Task: estimate the HSE06 result for ScRhO3 (R3c).
Answer: calculated Eg 3.05 eV

Q: What does Boltzmann equation in the hybrid HSE06 give for RaNiO3 (P63/mmc) (temperature: 300)?
A: The HSE06 mean relative line width of the phonon modes at 300 K from the Peierls-Boltzmann equation is 1.68 % and the ratio of coherences' conductivity κC to total lattice thermal conductivity at 300 K (Boltzmann equation, HSE06) is 1.22 %.

Q: What does r²SCAN give for InAlO3 (R3m)?
A: The calculated Eg is 2.91 eV.

Task: estimate the r²SCAN result for Zr5Ga3 (P63/mcm).
Answer: formation energy from the elements -0.58 eV per atom

Task: estimate the HSE06 result for CdBe3Se4 (Pmn21).
Answer: mean atomic volume 19.5 Å3/atom

Q: What does r2SCAN+U give for KMn2FeO6 (P-31m)?
A: The mean atomic volume is 14.1 Å3/atom.

Task: estimate the HSE06 result for ZnGa2SnAs4 (I-42m).
Answer: calculated Eg 0.91 eV

Q: What does r²SCAN give for Zr3TeSe2 (P-62m)?
A: The K0 is 116 GPa.